Simulation summary

Compound & Space group & Case & Method & Result \\
\hline
Ba3BiI3 & I4132 & - & r2SCAN+rVV10 & shear modulus 8 GPa; Young's modulus 21 GPa \\
NiSn2 & Fm-3m, #225 & - & r²SCAN & density 8.15 g/cm³; energy above competing phases 11 meV/atom; cohesive energy 3.82 eV/atom; states at Fermi level 0.37 per eV per atom \\
Ti2CuHg & P4mm, #99 & - & r²SCAN & largest atomic moment 1.02 μB; magnetisation 0.02 T; size of the spin polarisation at Fermi level 4 %; lead of parallel spins over the best other order -10.1 meV per magnetic atom \\
Al17O21N3 & Cm & - & r2SCAN+rVV10 & formation energy -3.06 eV/atom \\
Ag2GaBO4 & Pc, #7 & - & r²SCAN & volume 11.3 Å³/atom \\
Ru4GeSi3 & R3, #146 & - & r²SCAN & bulk modulus 212 GPa \\
La4Pd6O19(2 1 1) & I23, #197 & slab: large & RPBE & adsorption energy of OH by RPBE 0.64 eV; adsorption energy of OOH by RPBE 3.81 eV; adsorption energy of OH less that of OOH by RPBE -3.17 eV \\
Mn5Ga2B2 & Cmce, #64 & - & r²SCAN & bulk modulus 124 GPa \\